First-principles data

Within HSE06 on r²SCAN geometries, an O atom (bonded to 1 In and 3 Zn; 3.75 Å from the defect) at interstitial H (charge -1; as a hydroxyl; nearest metals Zn at 2.4 Å, In at 2.5 Å, Zn at 2.6 Å, In at 2.6 Å and Zn at 2.8 Å) in amorphous oxide of In and Zn in the atomic ratio 1:3 (remark: such values missed their lab check; a learned potential made the glass; metals trap two of the electrons, and in HSE06 such forms are almost never as stable as charge +1; includes a lasting rearrangement of the glass) is found to have a ¹⁷O QCC (C_Q) of 3.71 MHz.
An O atom (bonded to 1 In and 3 Zn at 1.98 to 2.17 Å) in amorphous In-Ga-Zn oxide (In:Ga:Zn = 5:1:6) (defect-free, quenched sample 2) was studied in DFT-r2SCAN (remark: such values missed their lab check; a learned potential made the glass), where its ¹⁷O QCC (C_Q) equals -5.00 MHz and its asymmetry η$_{Q}$ of the quadrupole coupling tensor equals 0.23.
Within HSE06 on r²SCAN geometries, an O atom (bonded to 2 Ga and 1 Zn at 1.84 to 1.94 Å) in melt-quenched amorphous InGaZnO$_{4}$ (quench rate 270 K/ps) (sample 6, generated by quenching, no defect introduced) (remark: such values missed their lab check; a learned potential made the glass) is found to have a ¹⁷O QCC (C_Q) of 5.72 MHz.
An O atom (bonded to 2 In and 2 Ga at 2.05 to 2.17 Å) in amorphous oxide of In and Ga in the atomic ratio 1:2 (sample 1, generated by quenching, no defect introduced) was studied in LAK on r²SCAN geometries (remark: such values missed their lab check; a learned potential made the glass), where its ¹⁷O QCC (C_Q) equals -2.33 MHz.
Within DFT-r2SCAN, an O atom (bonded to 4 In; 3.54 Å from the defect) at interstitial H (charge -1; as a hydroxyl; nearest metals In at 2.7 Å, In at 2.8 Å, In at 2.9 Å, In at 3.0 Å and In at 3.1 Å) in amorphous In$_{2}$O$_{3}$ (remark: such values missed their lab check; a learned potential made the glass; it may ionize in a larger cell; metals trap two of the electrons, and in HSE06 such forms are almost never as stable as charge +1) is found to have a ¹⁷O QCC (C_Q) of 2.73 MHz and an asymmetry η$_{Q}$ of the quadrupole coupling tensor of 0.60.
Within LAK on r²SCAN geometries, an O atom (bonded to 2 In and 2 Zn; to 3 In and 2 Zn without the defect; 2.65 Å from the defect) at an O vacancy (charge 0; the missing O was bonded to 3 In; nearest metals In at 2.0 Å, Zn at 2.2 Å, In at 2.4 Å, In at 2.5 Å and In at 2.9 Å) in amorphous In-Ga-Zn oxide (In:Ga:Zn = 5:1:3) (remark: such values missed their lab check; a learned potential made the glass; the structure isn't a minimum in HSE06; it may ionize in a larger cell; the sign means little, as η is near 1) is found to have a ¹⁷O QCC (C_Q) of -1.40 MHz.
An O atom (bonded to 1 Ga and 3 Zn; 3.23 Å from the defect) at an O vacancy holding one H (charge +1; as H on metal; the missing O was bonded to 1 In, 1 Ga and 1 Zn; nearest metals Ga at 1.8 Å, Zn at 1.9 Å, In at 2.2 Å, In at 3.5 Å and Ga at 3.5 Å) in amorphous InGaZnO_x (In/Ga/Zn molar ratio 2/1/2) was studied in DFT-r2SCAN (remark: such values missed their lab check; a learned potential made the glass), where its ¹⁷O QCC (C_Q) equals 1.00 MHz and its asymmetry η$_{Q}$ of the quadrupole coupling tensor equals 0.79.
An O atom (bonded to 2 In, 1 Ga and 1 Zn; 2.47 Å from the defect) at an O vacancy holding one H (charge +1; as H on metal; the missing O was bonded to 2 In and 2 Zn; nearest metals Zn at 1.8 Å, Zn at 1.9 Å, In at 2.0 Å, In at 2.6 Å and In at 3.7 Å) in amorphous In-Ga-Zn oxide (In:Ga:Zn = 4:2:3) was studied in DFT-r2SCAN (remark: such values missed their lab check; a learned potential made the glass), where its ¹⁷O QCC (C_Q) equals -2.04 MHz and its asymmetry η$_{Q}$ of the quadrupole coupling tensor equals 0.44.
An O atom (bonded to 2 In and 2 Ga at 1.91 to 2.19 Å) in amorphous InGaZnO_x (In/Ga/Zn molar ratio 3/1/1) (sample 1, generated by quenching, no defect introduced) was studied in DFT-r2SCAN (remark: such values missed their lab check; a learned potential made the glass), where its ¹⁷O QCC (C_Q) equals -2.25 MHz and its asymmetry η$_{Q}$ of the quadrupole coupling tensor equals 0.57.
Within HSE06 on r²SCAN geometries, an O atom (bonded to 3 Ga; 2.92 Å from the defect) at an O vacancy (charge 0; the missing O was bonded to 3 Ga; nearest metals Ga at 1.1 Å, Ga at 1.7 Å, Ga at 2.6 Å, Ga at 3.1 Å and Ga at 3.5 Å) in amorphous Ga$_{2}$O$_{3}$ (remark: such values missed their lab check; a learned potential made the glass) is found to have a ¹⁷O QCC (C_Q) of 6.75 MHz.
An O atom (bonded to 2 In and 1 Zn at 1.92 to 2.13 Å) in amorphous In-Ga-Zn oxide (In:Ga:Zn = 2:1:1) (defect-free, quenched sample 2) was studied in HSE06 on r²SCAN geometries (remark: such values missed their lab check; a learned potential made the glass), where its ¹⁷O QCC (C_Q) equals 6.44 MHz.
Within DFT-r2SCAN, an O atom (bonded to 2 In and 1 Ga; 3.49 Å from the defect) at interstitial H (charge -1; as a hydroxyl; nearest metals In at 2.6 Å, Ga at 2.6 Å, In at 2.6 Å, Ga at 2.9 Å and Ga at 3.3 Å) in amorphous In-Ga-Zn oxide (In:Ga:Zn = 1:2:1) (remark: such values missed their lab check; a learned potential made the glass; metals trap two of the electrons, and in HSE06 such forms are almost never as stable as charge +1; includes a lasting rearrangement of the glass) is found to have a ¹⁷O QCC (C_Q) of 4.59 MHz and an asymmetry η$_{Q}$ of the quadrupole coupling tensor of 0.41.
Within HSE06 on r²SCAN geometries, an O atom (bonded to 1 In and 2 Ga; 2.92 Å from the defect) at an O vacancy (charge 0; the missing O was bonded to 1 Ga and 2 Zn; nearest metals Ga at 1.5 Å, Zn at 1.6 Å, Zn at 2.0 Å, Zn at 3.5 Å and Zn at 3.6 Å) in amorphous InGaZnO_x (In/Ga/Zn molar ratio 1/1/2) (remark: such values missed their lab check; a learned potential made the glass) is found to have a ¹⁷O QCC (C_Q) of 6.32 MHz.
Within HSE06 on r²SCAN geometries, an O atom (bonded to 3 In and 1 Ga; to 2 In, 1 Ga and 1 Zn without the defect; 3.68 Å from the defect) at an O vacancy (charge +2; the missing O was bonded to 2 In and 1 Ga; nearest metals In at 2.0 Å, In at 2.2 Å, Ga at 2.3 Å, In at 3.6 Å and Zn at 3.8 Å) in amorphous InGaZnO_x (In/Ga/Zn molar ratio 10/1/1) (remark: such values missed their lab check; a learned potential made the glass; includes a lasting rearrangement of the glass) is found to have a ¹⁷O QCC (C_Q) of 1.77 MHz.
Within LAK on r²SCAN geometries, an O atom (bonded to 3 Ga; 2.76 Å from the defect) at interstitial H (charge -1; as H on metal; nearest metals In at 1.7 Å, Ga at 2.5 Å, Ga at 2.6 Å, Ga at 3.3 Å and Ga at 3.3 Å) in amorphous In-Ga-Zn oxide (In:Ga:Zn = 2:2:1) (remark: such values missed their lab check; a learned potential made the glass; the structure isn't a minimum in HSE06; usually not the lowest form at this charge) is found to have a ¹⁷O QCC (C_Q) of 5.08 MHz.
An O atom (bonded to 1 In and 3 Ga; 3.99 Å from the defect) at an O vacancy holding one H (charge +1; as H on metal; the missing O was bonded to 3 Ga; nearest metals Ga at 1.8 Å, Ga at 1.8 Å, Ga at 2.2 Å, Ga at 3.5 Å and Ga at 3.9 Å) in amorphous oxide of In and Ga in the atomic ratio 1:5 was studied in DFT-r2SCAN (remark: such values missed their lab check; a learned potential made the glass), where its ¹⁷O QCC (C_Q) equals -4.07 MHz and its asymmetry η$_{Q}$ of the quadrupole coupling tensor equals 0.47.
An O atom (bonded to 2 Ga and 1 Zn; 3.99 Å from the defect) at interstitial H (charge -1; as a hydroxyl; nearest metals Ga at 2.4 Å, Ga at 2.5 Å, Zn at 2.5 Å, Ga at 2.7 Å and Ga at 2.9 Å) in amorphous Ga-Zn oxide (Ga:Zn = 1:1) was studied in LAK on r²SCAN geometries (remark: such values missed their lab check; a learned potential made the glass; metals trap two of the electrons, and in HSE06 such forms are almost never as stable as charge +1; includes a lasting rearrangement of the glass), where its ¹⁷O QCC (C_Q) equals 5.30 MHz.
An O atom (bonded to 4 In; to 3 In without the defect; 3.33 Å from the defect) at an O vacancy (charge +2; the missing O was bonded to 3 In and 1 Ga; nearest metals In at 2.4 Å, In at 2.4 Å, In at 2.7 Å, Ga at 3.0 Å and Ga at 3.5 Å) in amorphous oxide of In and Ga in the atomic ratio 3:1 was studied in DFT-r2SCAN (remark: such values missed their lab check; a learned potential made the glass; includes a lasting rearrangement of the glass; the sign means little, as η is near 1), where its ¹⁷O QCC (C_Q) equals -2.81 MHz and its asymmetry η$_{Q}$ of the quadrupole coupling tensor equals 0.94.
An O atom (bonded to 3 In and 1 Ga; 3.92 Å from the defect) at an O vacancy (charge 0; the missing O was bonded to 1 In and 3 Ga; nearest metals Ga at 1.4 Å, Ga at 1.5 Å, Ga at 2.4 Å, In at 2.4 Å and Ga at 3.2 Å) in amorphous InGaZnO_x (In/Ga/Zn molar ratio 1/3/2) was studied in HSE06 on r²SCAN geometries (remark: such values missed their lab check; a learned potential made the glass), where its ¹⁷O QCC (C_Q) equals 2.99 MHz.
Within HSE06 on r²SCAN geometries, an O atom (bonded to 1 Ga and 2 Zn at 1.78 to 1.91 Å) in amorphous Ga-Zn oxide (Ga:Zn = 1:5) (defect-free, quenched sample 1) (remark: such values missed their lab check; a learned potential made the glass) is found to have a ¹⁷O QCC (C_Q) of 4.62 MHz.